Simulation summary

Crystal & Space group & Theory & Shortest distance from V to another atom [Å] \\
\hline
VOF & P21/c & DFT (LDA) & 1.957 \\
O$_4$TiV & P2$_1$/c, No. 14 & DFT (LDA) & 1.878 \\